First-principles data

When a Ga atom (neighbours O at 1.88, 1.88 and 1.88 Å; H at 1.67 Å; nearest metal In at 3.07 Å; 1.67 Å from the defect) at an O vacancy holding one H (charge +1; as H on metal; the missing O was bonded to 1 In, 2 Ga and 1 Zn; nearest metals Ga at 2.0 Å, Ga at 2.0 Å, Zn at 2.1 Å, In at 2.4 Å and Zn at 3.7 Å) in underdense amorphous InGaZnO4 of density 5.24 g/cm³ is calculated with r²SCAN ΔSCF (remark: not checked against measurements; a learned potential made the glass; the structure isn't a minimum in HSE06; without the cell's charged background, about 0.2 eV higher per unit of positive charge), the Ga 2p chemical shift in binding energy, referenced to the average of all Ga sites in the defect-free film is 0.21 eV.